Computed values

When the recoil ejection of CuBr from the surface of pristine Cu(111) after an uptake of 6.1 Br atoms nm⁻² (kick along the outward normal to the group CuBr as a whole with ligands that it shared with its neighbours, which has 9 Cu-Cu and 2 Br-Cu bonds to the surface and whose Cu lies 2.03 Å below the highest atom, 0.66 nm² cell at 0 K, one trajectory after a recoil of 6.232 eV) is calculated with r2SCAN molecular dynamics, the Δz(CuBr, t = 160.56 fs) is 3.51 Å, the Δz(CuBr, t = 195.42 fs) is 4.05 Å, the Δz(CuBr, t = 228.86 fs) is 4.53 Å, the Δz(CuBr, t = 269.75 fs) is 5.05 Å, the Δz(CuBr, t = 311.6 fs) is 5.51 Å and the Δz(CuBr, t = 371.39 fs) is 6.04 Å.